Computed values

(1 0 0) NaTlCu₁₂Al₁₆Th₂O₄₈ surface (space group F23) | r²SCAN | E_surf 1.8 J/m²
(0 0 1) Cu₂CdGeTeSe₃ surface (space group Cm) | r²SCAN+rVV10 (remark: may be polar) | E_surf 0.9 J/m²
(0 1 0) Nd₂Ru₅B₄ surface (space group Fmmm) | r²SCAN | E_surf 1.8 J/m²
SrGe2B2O8 (space group Pnma), (010) surface | r²SCAN | E_surf 0.8 J/m²
CuPb2Bi2 (space group P4bm), (100) surface | r²SCAN | E_surf 0.3 J/m²
CuAlSn2As4 (space group I-42m), (213) surface | r²SCAN | E_surf 0.8 J/m²
(0 1 1) monoclinic Ba₂TiO₄ surface | r²SCAN | E_surf 0.7 J/m²
ZnAl2Te4 (space group I-4), (102) surface | r²SCAN+rVV10 | E_surf 0.6 J/m²
(01-12) LuSc₂P₃ surface (space group P-3m1) | r²SCAN | E_surf 0.8 J/m²
(11-20) Hf₃TaWSi₃N surface (space group P-31m) | GGA-PBEsol | E_surf 2.4 J/m²
CaSc7V7O28(SO4) (space group Fmm2), (100) surface | r²SCAN | E_surf 0.6 J/m²
CsRbF2 (space group Pnma), (100) surface | r²SCAN | E_surf 0.3 J/m²
(1 2 1) Ag₂BeSiSe₄ surface (space group I-4) | r²SCAN | E_surf 0.4 J/m²
(1 0 0) Zn₅I₂O₁₂ surface (space group Pn-3) | r²SCAN (remark: may be polar) | E_surf 1.3 J/m²
(6 0 1) Ca₂Al₆O₁₁ surface (space group C2/m) | r²SCAN | E_surf 1.3 J/m²
(0 1 3) Mn₄FeCo₃ surface (space group Immm) | r²SCAN | E_surf 2.2 J/m²
(0 1 0) Cd₂₃PtSe₂₄ surface (space group P-1) | r²SCAN (remark: perhaps lowered by a distortion) | E_surf 0.4 J/m²
(1 3 -1) clinopyroxene CaMgSi₂O₆ surface | r²SCAN+rVV10 | E_surf 1.4 J/m²
(5 0 1) Zn₂SbN₃ surface (space group Imm2) | r²SCAN+rVV10 | E_surf 1.8 J/m²
(3 1 1) PbMg₂O₄ surface (space group Fd-3m) | r²SCAN | E_surf 1.5 J/m²
(0 1 1) LiLuHf₄Zr₁₅O₃₉ surface (space group P1) | r²SCAN (remark: may be polar) | E_surf 1.3 J/m²
Zn7Ge(SH)16 (space group C2), (111) surface | r²SCAN | E_surf 0.2 J/m²
LaNi2Zn3 (space group P6/mmm), (11-20) surface, no spin | r²SCAN | E_surf 1.3 J/m²
(1 0 0) Na₂ZnF₄ surface (space group Fd-3m) | r²SCAN (remark: may be polar) | E_surf 1.4 J/m²